hydrogenated a-SiC containing 42 atom % H (Si40C44H60 supercell), reaction Si-CH3 + H2 → Si-H + CH4 of one molecule with one Si-CH3 bond, at one 1.89 Å bond picked for a low transition state, with the attacked Si bonded to 3 C and 1 Si, and the leaving C to 3 H and 1 Si at angles of 107°, 107° and 119° to the bond, before the molecule comes
functional: r²SCAN+rVV10
remark: the glass is a bond-switching model
attacked-Si Bader charge: 2.02 e
Bader charge of the leaving carbon: -0.74 e

amorphous SiO2, reaction Si-O + CH3OH → Si-OCH3 + H-O of one molecule with one Si-O bond, at one 1.64 Å bond picked for a low transition state, with the attacked Si bonded to 4 O, and the leaving O to 2 Si at an angle of 128° to the bond, with the molecule beside it, before it reacts
functional: r²SCAN+rVV10
remark: a learned potential made the glass
attacked-Si Bader charge: 3.25 e
Bader charge of the leaving oxygen: -1.63 e
partial charge (Bader) on the molecule's O: -1.18 e
AIM charge on the hydrogen atom being transferred: 0.62 e

glassy Si2N2O, reaction Si-N + H2 → Si-H + H-N of one molecule with one Si-N bond, at one 1.75 Å bond picked as typical, with the attacked Si bonded to 1 O and 3 N, and the leaving N to 3 Si at angles of 119° and 132° to the bond, in the product
functional: r²SCAN+rVV10
remark: a learned potential made the glass
attacked-Si Bader charge: 3.06 e
Bader charge of the leaving nitrogen: -2.00 e
Bader effective charge of the attacking H atom from the molecule: -0.70 e
AIM charge on the hydrogen atom being transferred: 0.43 e

hydrogenated amorphous silicon, with 10% H (modelled as H12Si108), reaction Si-H + HF → Si-F + H2 of one molecule with one Si-H bond, at one 1.49 Å bond picked for a low transition state, with the attacked Si bonded to H at 1.49, H at 1.49, Si at 2.30 and Si at 2.30 Å, and the leaving H to Si at 1.49 Å, the 2nd of 2 such, with the molecule beside it, before it reacts
functional: r²SCAN+rVV10
remark: a learned potential made the glass
attacked-Si Bader charge: 1.42 e
Bader charge of the leaving hydrogen: -0.63 e
partial charge (Bader) on the molecule's F: -0.78 e
AIM charge on the hydrogen atom being transferred: 0.72 e

amorphous hydrogenated silicon carbonitride (a-SiCN:H) containing 39 at.% hydrogen (Si36N22C28H54 model), reaction Si-CH3 + H2S → Si-SH + CH4 of one molecule with one Si-CH3 bond, molecule alongside but not yet reacted, at one 1.88 Å bond between the attacked Si (bonded to 1 N, 3 C) and the leaving C (bonded to 3 H, 1 Si, at 106°, 112° and 116° to the bond), selected for its low transition state
functional: r²SCAN+rVV10
remark: the glass is a bond-switching model
attacked-Si Bader charge: 2.85 e
Bader charge of the leaving carbon: -0.74 e
partial charge (Bader) on the molecule's S: 0.09 e
AIM charge on the hydrogen atom being transferred: -0.04 e

amorphous hydrogenated silicon nitride (SiN:H) with 20 atomic percent hydrogen (simulation cell Si44N62H26), reaction Si-N + CH3OH → Si-OCH3 + H-N of one molecule with one Si-N bond, at one 1.79 Å bond picked for a low transition state and for a low product, with the attacked Si bonded to 1 H and 3 N, and the leaving N to 1 H and 2 Si at angles of 109° and 136° to the bond, in the product
functional: r²SCAN+rVV10
remark: the glass is a bond-switching model; the molecule falls apart with next to no barrier
attacked-Si Bader charge: 3.04 e
Bader charge of the leaving nitrogen: -1.59 e
partial charge (Bader) on the molecule's O: -1.41 e
AIM charge on the hydrogen atom being transferred: 0.44 e

glassy Hf2Si2O5N2, reaction Si-N + H2O → Si-OH + H-N of one molecule with one Si-N bond, at one 1.69 Å bond picked for a low transition state, with the attacked Si bonded to 3 O and 1 N, and the leaving N to 1 Si and 3 Hf at angles of 95°, 97° and 138° to the bond, before the molecule comes
functional: r²SCAN+rVV10
remark: a learned potential made the glass
attacked-Si Bader charge: 3.18 e
Bader charge of the leaving nitrogen: -1.96 e

porous organosilicate glass (SiCOH) with two methyl groups to three Si (modelled as Si27C18O45H54), reaction Si-O + H2O → Si-OH + H-O of one molecule with one Si-O bond, at one 1.63 Å bond picked as typical, with the attacked Si bonded to 3 O and 1 C, and the leaving O to 2 Si at an angle of 134° to the bond, with the molecule beside it, before it reacts
functional: r²SCAN+rVV10
remark: the glass is a bond-switching model
attacked-Si Bader charge: 3.15 e
Bader charge of the leaving oxygen: -1.64 e
partial charge (Bader) on the molecule's O: -1.26 e
AIM charge on the hydrogen atom being transferred: 0.62 e

amorphous SiBCN (hydrogen content 8 at.%, cell composition Si28B24N54C8H10), reaction Si-C + NH3 → Si-NH2 + H-C of one molecule with one Si-C bond, at one 1.77 Å bond picked for a low transition state and for a low product, with the attacked Si bonded to 2 N and 1 C, and the leaving C to 1 B and 2 Si at angles of 110° and 117° to the bond, with the molecule beside it, before it reacts
functional: r²SCAN+rVV10
remark: the glass is a bond-switching model
attacked-Si Bader charge: 2.98 e
Bader charge of the leaving carbon: -2.65 e
partial charge (Bader) on the molecule's N: -1.49 e
AIM charge on the hydrogen atom being transferred: 0.48 e

glassy Si4O5N2, reaction Si-N + NH3 → Si-NH2 + H-N of one molecule with one Si-N bond, at one 1.84 Å bond picked for a low transition state and for a low product, with the attacked Si bonded to 3 O and 1 N, and the leaving N to 3 Si at angles of 110° and 142° to the bond, in the product
functional: r²SCAN+rVV10
remark: a learned potential made the glass; the molecule falls apart with no barrier
attacked-Si Bader charge: 3.23 e
Bader charge of the leaving nitrogen: -2.08 e
partial charge (Bader) on the molecule's N: -1.66 e
AIM charge on the hydrogen atom being transferred: 0.51 e

hydrogenated amorphous silicon carbonitride (SiCN:H) with 21% H (modelled as Si46N32C26H28), reaction Si-N + NH3 → Si-NH2 + H-N of one molecule with one Si-N bond, at one 1.81 Å bond picked as typical, with the attacked Si bonded to 3 N and 1 C, and the leaving N to 3 Si at angles of 113° and 121° to the bond, in the product
functional: r²SCAN+rVV10
remark: the glass is a bond-switching model; other bonds change too
attacked-Si Bader charge: 3.00 e
Bader charge of the leaving nitrogen: -1.94 e
partial charge (Bader) on the molecule's N: -1.66 e
AIM charge on the hydrogen atom being transferred: 0.38 e

amorphous SiOCN (hydrogen content 11 at.%, cell composition Si40O40N18C10H14), reaction Si-N + HF → Si-F + H-N of one molecule with one Si-N bond, at one 1.72 Å bond picked as typical, with the attacked Si bonded to 2 O and 2 N, and the leaving N to 3 Si at angles of 122° and 127° to the bond, at the transition state
functional: r²SCAN+rVV10
remark: the glass is a bond-switching model; the attacked bond doesn't fully break
attacked-Si Bader charge: 3.18 e
Bader charge of the leaving nitrogen: -2.15 e
partial charge (Bader) on the molecule's F: -0.79 e
AIM charge on the hydrogen atom being transferred: 0.57 e

organosilicate glass (SiCOH) with one methyl group to each Si (modelled as Si22C22O33H66), reaction Si-O + HCl → Si-Cl + H-O of one molecule with one Si-O bond, at one 1.65 Å bond picked for a low product, with the attacked Si bonded to 3 O and 1 C, and the leaving O to 2 Si at an angle of 128° to the bond, at the transition state
functional: r²SCAN+rVV10
remark: the glass is a bond-switching model
attacked-Si Bader charge: 3.02 e
Bader charge of the leaving oxygen: -1.50 e
partial charge (Bader) on the molecule's Cl: -0.74 e
AIM charge on the hydrogen atom being transferred: 0.65 e

glassy Al2SiO5, reaction Si-O + HF → Si-F + H-O of one molecule with one Si-O bond, reacted state of one typical bond of 1.64 Å, first shell of 4 O around the attacked Si and 1 Si + 1 Al around the departing O, whose bond angle is 129°
functional: r²SCAN+rVV10
remark: a learned potential made the glass; the molecule splits at another bond first
attacked-Si Bader charge: 3.26 e
Bader charge of the leaving oxygen: -1.48 e
partial charge (Bader) on the molecule's F: -0.87 e
AIM charge on the hydrogen atom being transferred: 0.65 e

OSG network (SiCOH) of composition Si32C16O48H32 whose bridging units are 25% CH2, reaction Si-O + HF → Si-F + H-O of one molecule with one Si-O bond, one 1.63 Å bond screened for a low transition-state energy, first shell of attacked Si: 3 O and 1 C, of leaving O: 2 Si at 138° from the bond, results at the TS geometry
functional: r²SCAN+rVV10
remark: the glass is a bond-switching model; the highest of 2 saddles
attacked-Si Bader charge: 3.13 e
Bader charge of the leaving oxygen: -1.56 e
partial charge (Bader) on the molecule's F: -0.81 e
AIM charge on the hydrogen atom being transferred: 0.68 e

SiN:H (Si-rich, amorphous, H content 13 at.%, model Si52N56H16), reaction Si-Si + HF → Si-F + H-Si of one molecule with one Si-Si bond, at one 2.6 Å bond picked for a low transition state, with the attacked Si bonded to 2 N and 2 Si, and the leaving Si to 1 N and 3 Si at angles of 109°, 112° and 126° to the bond, before the molecule comes
functional: r²SCAN+rVV10
remark: the glass is a bond-switching model
attacked-Si Bader charge: 1.58 e
Bader charge of the leaving silicon: 0.91 e

amorphous HfSiO4, reaction Si-O + H2O → Si-OH + H-O of one molecule with one Si-O bond, at one 1.68 Å bond picked for a low product, with the attacked Si bonded to 4 O, and the leaving O to 2 Si at an angle of 130° to the bond, in the product
functional: r²SCAN+rVV10
remark: a learned potential made the glass; other bonds change too
attacked-Si Bader charge: 3.23 e
Bader charge of the leaving oxygen: -1.45 e
partial charge (Bader) on the molecule's O: -1.54 e
AIM charge on the hydrogen atom being transferred: 0.64 e

B/P co-doped amorphous silica (3 B and 2 P per 14 Si, Si28B6P4O75 supercell), reaction Si-O + H2 → Si-H + H-O of one molecule with one Si-O bond, before the molecule arrives, at one 1.6 Å bond selected for its low-energy transition state, attacked Si coordinated to 4 O, leaving O to 2 Si at 149° to that bond
functional: r²SCAN+rVV10
remark: the glass is a bond-switching model
attacked-Si Bader charge: 3.26 e
Bader charge of the leaving oxygen: -1.62 e

methylated silica glass (SiCOH) with three Si atoms per methyl group (simulation cell Si30C10O55H30), reaction Si-CH3 + HCl → Si-Cl + CH4 of one molecule with one Si-CH3 bond, at one 1.84 Å bond picked for a low transition state, with the attacked Si bonded to 3 O and 1 C, and the leaving C to 3 H and 1 Si at angles of 110°, 111° and 112° to the bond, before the molecule comes
functional: r²SCAN+rVV10
remark: the glass is a bond-switching model
attacked-Si Bader charge: 3.15 e
Bader charge of the leaving carbon: -0.78 e

a-SiOC (9 at.% C, H-free, Si42C10O64 supercell), reaction Si-O + HF → Si-F + H-O of one molecule with one Si-O bond, product of attack on Si with 4 O ligands, at one bond of length 1.67 Å selected for a low TS, leaving O attached to 2 Si at 133° relative to the bond
functional: r²SCAN+rVV10
remark: the glass is a bond-switching model
attacked-Si Bader charge: 3.28 e
Bader charge of the leaving oxygen: -1.45 e
partial charge (Bader) on the molecule's F: -0.84 e
AIM charge on the hydrogen atom being transferred: 0.66 e

fluorinated silica glass (SiOF) at 7 at.% F (simulated as Si36F8O68), reaction Si-F + HF → Si-F + HF of one molecule with one Si-F bond, at one 1.59 Å bond picked as typical, with the attacked Si bonded to 1 F and 3 O, and the leaving F to 1 Si, at the transition state
functional: r²SCAN+rVV10
remark: the glass is a bond-switching model
attacked-Si Bader charge: 3.26 e
Bader charge of the leaving fluorine: -0.79 e
partial charge (Bader) on the molecule's F: -0.80 e
AIM charge on the hydrogen atom being transferred: 0.73 e

borosilicate glass with four B to 15 Si (modelled as Si30B8O72), reaction Si-O + HF → Si-F + H-O of one molecule with one Si-O bond, at one 1.63 Å bond picked as typical, with the attacked Si bonded to 4 O, and the leaving O to 2 Si at an angle of 124° to the bond, with the molecule beside it, before it reacts
functional: r²SCAN+rVV10
remark: the glass is a bond-switching model
attacked-Si Bader charge: 3.25 e
Bader charge of the leaving oxygen: -1.63 e
partial charge (Bader) on the molecule's F: -0.78 e
AIM charge on the hydrogen atom being transferred: 0.75 e

a-SiO_x with x = 1.5 (simulation cell: Si44O66), reaction Si-Si + HF → Si-F + H-Si of one molecule with one Si-Si bond, at one 2.34 Å bond picked as typical, with the attacked Si bonded to 2 O and 2 Si, and the leaving Si to 4 Si at angles of 96°, 97° and 104° to the bond, in the product
functional: r²SCAN+rVV10
remark: the glass is a bond-switching model
attacked-Si Bader charge: 2.02 e
Bader charge of the leaving silicon: 0.97 e
partial charge (Bader) on the molecule's F: -0.88 e
AIM charge on the hydrogen atom being transferred: -0.60 e

amorphous SiO2 with one OH group to six Si (modelled as Si36O75H6), reaction Si-O + HF → Si-F + H-O of one molecule with one Si-O bond, at one 1.64 Å bond picked for a low transition state, with the attacked Si bonded to 4 O, and the leaving O to 2 Si at an angle of 120° to the bond, at the transition state
functional: r²SCAN+rVV10
remark: the glass is a bond-switching model
attacked-Si Bader charge: 3.26 e
Bader charge of the leaving oxygen: -1.55 e
partial charge (Bader) on the molecule's F: -0.80 e
AIM charge on the hydrogen atom being transferred: 0.69 e